Calculated properties

* orthorhombic PtSi (111): DFT-LDA surface energy 1.58 J/m²
* Y4Al2O (space group I4/mmm): r2SCAN+rVV10 volume 23.9 Å³ per atom
* Hf₃Zr₃N (space group Fd3̄m, #227): r2SCAN meta-GGA formation energy -0.30 eV per atom
* CaPd₂Pt₃ (space group P6/mmm, #191): r2SCAN meta-GGA density 12.89 g/cm³, energy above competing phases 11 meV/atom, cohesive energy 5.10 eV/atom, states at Fermi level 0.58 per eV per atom